Computed values

1. Cu (Fm-3m), adsorbed atomic Se on the (111) surface, unreconstructed, with the A step (close-packed, with a square microfacet), on the vicinal (557) surface with terraces 12.4 Å wide, one Se per 7.6 Å of step, with Se in the terrace's middle, in an hcp hollow, bonded to 3 Cu of the terrace: GGA-PBEsol Δz above the unrelaxed top layer of the terrace 1.78 Å, d_min(Se-Cu) 2.33 Å